Simulation summary

crystal; space group; case; method; remark; result
Mg2AsSb3; Cmc21; -; r2SCAN; -; "lattice constant a 13.72 angstrom; b lattice parameter 7.747 angstrom; c 7.345 angstrom; crystal density 4.157 g/cc; average distance from each atom to its closest neighbor 2.692 angstrom; average distance between As and its 4 nearest neighbours 2.659 angstrom"
monoclinic CuIn3 (010) surface; P21/m; 15.8 Å film; PBEsol; -; vacuum work function 4.1 eV
BiAlO3; -; (100)-oriented film, about 8 Å thick (on the ordered crystal's own axes), with La for the outermost Bi; LDA; -; theoretical energy gap 2.8 eV
orthorhombic In3Ga5P8; Amm2; Sn_P defect (site 1 of 5), 1 in 16; PBEsol; -; theoretical HOMO-LUMO gap 0.000 eV
rhombohedral CuCNSe; R3m; -; PBEsol; -; conduction-band effective mass 0.47 m0
tetragonal Pb2CdSSe2 (110) surface; I4mm; 11.9 Å film; LDA; doubtful: it includes the strain energy of another functional's geometry; surface formation energy 0.3 J/m²
V2Ir3Al; P4/mmm; (110) surface, 3.9 Å film; HSE06; doubtful: it includes the strain energy of another functional's geometry; surface formation energy 3.0 J/m²
orthorhombic LiMgLa2Rh2Si4; C222; -; MACE-MPA-0 (machine-learned potential); -; atomic volume 18 Å^3/atom
tetragonal Cu2InAlTe4 (100) surface; I-42m; 12.2 Å film; HSE06; -; theoretical minimum direct energy gap 1.489 eV
tetragonal TaPt4 (101) surface; I4/m; 13.3 Å film; r2SCAN; -; N(E) within ~0.2 eV of E_F 0.748 states/eV per atom
monoclinic PbGeSi7C; Pm; -; r2SCAN; -; "crystal density 4.055 g/cc; average distance from each atom to its closest neighbor 2.249 angstrom; lattice constant a 6.664 angstrom; b lattice parameter 3.821 angstrom; c 15.87 angstrom; ∠(a, c) of the conventional cell 98.13 deg"
triclinic Ti5Ni4P4; P-1; -; r2SCAN; -; "lattice constant a 3.486 angstrom; b lattice parameter 7.104 angstrom; c 7.104 angstrom"
Ca5Zn4Ge; -; (110)-oriented film, about 10 Å thick (on the ordered crystal's own axes), with Mg for the outermost Ca; PBEsol; -; N(E) within ~0.2 eV of E_F 0.534 states/eV per atom
AgBF5; P4/n; O substituting for F (2-fold site), 2.5% O; PBEsol; -; N(E) within ~0.4 eV of E_F 0.236 states/eV per atom
tetragonal ZnSnSb2; I-42d; Ta_Sn defect, 1 in 8; PBEsol; -; "total magnetic moment per cell 0.926 μB; maximum site-projected spin moment 0.471 μB"
tetragonal ScSbSe (110) surface; P4/nmm; 10.7 Å film; PBEsol; -; N(E) within ~0.2 eV of E_F 0.446 states/eV per atom
orthorhombic Ag6ZnSn2 (110) surface; Immm; 5.7 Å film; PBEsol; doubtful; N(E) within ~0.2 eV of E_F 0.377 states/eV per atom
orthorhombic ZnSiN2; -; Fe_Si defect, 25% Fe; PBEsol; -; "total magnetic moment per cell 4 μB; maximum site-projected spin moment 2.912 μB"
monoclinic CaGe2O5; -; Ir_Ca defect, 1 in 4; LDA; doubtful: it includes the strain energy of another functional's geometry; substitution energy E_sub 9.3 eV
orthorhombic MnGaIn; Amm2; -; PBEsol; -; atomic volume 18 Å^3/atom
VRuGa; I4mm; (110) surface, 10.6 Å film; HSE06; -; vacuum work function 4.8 eV
monoclinic Zr3Ir2NiZn2Ga; Cm; neutral Ni_Zn defect, 27-atom cell, from the pure elements; PBEsol; -; formation enthalpy 0.6 eV
tetragonal MgAg2SiS4 (100) surface; I-42m; 11.0 Å film; r2SCAN+D3(BJ); -; electron affinity χ 4.5 eV
Al3GaP2As2; P-1; -; r2SCAN; -; "hole conductivity effective mass (directional harmonic mean) 0.208 m0; energy of mixing ΔE_mix (reference states: Ga2PAs and Al2PAs, both in space group P21/m) -6.331 meV/atom"
cubic HfCrFeAl; F-43m; -; mBEEF; doubtful; conduction-band effective mass 1.60 m0
cubic TiTaCr4; F-43m; Zr_Ti defect, 1 in 4; HSE06; -; substitution energy E_sub 0.6 eV
monoclinic La3Co2Ni4; C2/m; Y_La defect (site 2 of 2), 1 in 9; r2SCAN+rVV10+SOC; -; N(E) within ~0.4 eV of E_F 0.807 states/eV per atom
orthorhombic AgMnZrS4; Imma; -; MACE-MPA-0 (machine-learned potential); not the ground state; bulk modulus B 68 GPa
monoclinic Ba3Si2As4 (001) surface; C2/c; 12.9 Å film; r2SCAN+D4; -; theoretical minimum direct energy gap 1.187 eV
triclinic Mg2Hg4S2TeSe3; P1; -; r2SCAN; -; formation energy from the elements -0.6 eV per atom
BeOsSi; I4mm; (100) surface, 8.9 Å film; SG4; -; surface formation energy 3.4 J/m²
GdFe2B2; I4/mmm; (101) surface, 10.0 Å film; PBEsol; -; surface formation energy 2.7 J/m²